DFT results

We ran r²SCAN+rVV10 on the band of the antisymmetric deformation of CH3 bonded to O (2 modes per cell) at the reacting site after the step O-H* + SiMe3(OMe) → O-SiMe2(OMe)* + CH4 on a-SiO₂ surface at a coverage of 4.1 OH/nm² (1.5 nm² cell) (remark: not checked against measurements; one small patch, and a learned potential made the glass; the product may have lower forms) and found that its infrared intensity I⊥ (per cell, field perpendicular to the surface plane) is 4.5 km/mol.